{"formula": "cubic triiron aluminide", "sg": "Fm-3m", "case": "point defect Cd_{Fe} (next to 8 Fe), substitution level 1/24", "xc": "SOGGA11", "remark": "doubtful", "net spin moment of the cell [μB]": 41.91}
{"formula": "Li3TaO4", "sg": "I-43m", "case": "neutral Li vacancy, 32-atom cell", "xc": "LAK", "net spin moment of the cell [μB]": 0.999, "largest spin moment on one atom [μB]": 0.144}
{"formula": "Cs4Re6Se13", "sg": "C2/c", "case": "Os substituting for Re (site 2 of 3), 1 in 12", "xc": "LDA", "net spin moment of the cell [μB]": 1, "largest spin moment on one atom [μB]": 0.161}
{"formula": "CaMoO4", "sg": "C2/m", "case": "Lu substituting for Ca (site 1 of 2), 1 in 4", "xc": "vdW-DF-cx", "net spin moment of the cell [μB]": 0.926, "largest spin moment on one atom [μB]": 0.244}